Computed values

compound; symmetry; system; method; result
trigonal TlMgO6I(11-20) surface; P312; film thickness 10.4 Å; HSE; theoretical Eg^dir 2.052 eV
cubic PdMoTiZr; F-43m; -; EAM (force field); volume per atom 18.1 Å³ per atom
orthorhombic MoUC2(100) surface; Pnma; film thickness 11.2 Å; PBEsol+D3(BJ)-ATM+SOC; theoretical band gap 0.00 eV
Y2ZrAs3; I4/mmm; (110) surface, 8.4 Å film; r²SCAN; γ_surf 0.69 J/m²
tetragonal CaBaSb(100) surface; P4/nmm; film thickness 12.3 Å; vdW-DF3-opt1; workfunction 2.90 eV
Ta3CSe3; -; neutral missing tantalum atom (v_Ta) in a sheet, relative to the pure elements, supercell of 28 atoms; r²SCAN; formation energy E_f 3.65 eV
Ti5Al11; Pmm2; -; GGA-PBEsol; DOS within ~0.4 eV of EF 0.689 states/eV per atom
monoclinic W2Ca2N5(001) surface; C2/m; film thickness 11.4 Å; GGA-PBEsol; γ_surf 0.78 J/m²
orthorhombic Rh2B; Pnnm; -; r²SCAN; DOS within ~0.2 eV of EF 0.806 states/eV per atom
cubic AuTi3C; Pm-3m; hafnium-for-titanium substitution (Hf_Ti), site fraction 1/21; GGA-PBEsol; substitution energy 0.22 eV
tetragonal GaPd2Mn(100) surface; I4/mmm; film thickness 4.0 Å; r²SCAN; "DOS within ~0.2 eV of EF 0.449 states/eV per atom; spin polarization near the Fermi level 4.96 %; maximum site-projected spin moment 4.428 μB"
KVCl6; F-43m; (110) surface, 13.6 Å film; HSE; valence band maximum below the vacuum level 8.15 eV